DFT results

According to DFT (PBEsol), ZnKRbSe (F-43m) (remark: without LO-TO splitting) has a highest Γ-point phonon frequency of 110 cm⁻¹.
According to r²SCAN+D3(BJ)-ATM, K3AsS4 (I-43m) (remark: without LO-TO splitting) has a highest Γ-point phonon frequency of 384 cm⁻¹.
According to PET-OMat-S (machine-learned potential), Cr5MgSe8 (F-43m) (remark: without LO-TO splitting) has a highest Γ-point phonon frequency of 287 cm⁻¹.
At the DFT (PBEsol) level, AlGaInSb3 (Cm) (under uniaxial strain of -3% in the [001] direction) (remark: without LO-TO splitting) shows a highest Γ-point phonon frequency of 305 cm⁻¹.
At the DFT (PBEsol) level, ZrSiSe4 (I4_1/amd) (remark: without LO-TO splitting) shows a highest Γ-point phonon frequency of 459 cm⁻¹.
At the PET-OMAD-S (machine-learned potential) level, AuIn2 (Fm-3m) (remark: without LO-TO splitting) shows a highest Γ-point phonon frequency of 117 cm⁻¹.
According to DFT-LDA, SnNiCo2 (P4/mmm) (remark: without LO-TO splitting) has a highest Γ-point phonon frequency of 293 cm⁻¹.
According to SevenNet-0 (machine-learned potential), Mo6NiGa (Pm-3) (remark: without LO-TO splitting) has a highest Γ-point phonon frequency of 291 cm⁻¹.
According to PET-OMat-S (machine-learned potential), Ti8Ni3Ag (P4/mmm) (remark: without LO-TO splitting) has a highest Γ-point phonon frequency of 305 cm⁻¹.
At the DFT (PBEsol) level, Pb2SrTe3 (P-3m1) (remark: without LO-TO splitting) shows a highest Γ-point phonon frequency of 136 cm⁻¹.
According to MACE-MPA-0 (machine-learned potential), Ba4N2BrI (R-3m) (remark: without LO-TO splitting) has a highest Γ-point phonon frequency of 285 cm⁻¹.
At the DFT (PBEsol) level, Be2Cd2SeTe3 (P3m1) (remark: without LO-TO splitting) shows a highest Γ-point phonon frequency of 483 cm⁻¹.
At the MACE-MPA-0 (machine-learned potential) level, Cd5OSe4 (I-4m2) (remark: without LO-TO splitting) shows a highest Γ-point phonon frequency of 309 cm⁻¹.
At the DFT-LDA level, L12 uranium trialuminide (remark: not the ground state; without LO-TO splitting) shows a highest Γ-point phonon frequency of 292 cm⁻¹.
At the DFT (PBEsol) level, GaAlZn2Ag2Se6 (P1) (remark: without LO-TO splitting) shows a highest Γ-point phonon frequency of 372 cm⁻¹.
According to SevenNet-0 (machine-learned potential), Al2Cu3Ni2Nb (P3m1) (remark: without LO-TO splitting) has a highest Γ-point phonon frequency of 370 cm⁻¹.